Simulation summary

compound, space group, functional, V/N [A^3/atom]
LiAgCuPS4, No. 39, PET-OMat-S+D3(BJ) (machine-learned potential), 18.8